- hexagonal Y2ScGa6 (space group P6/mmm, No. 191): PET-OMAD-S (machine-learned potential) mean atomic volume 19 A^3/atom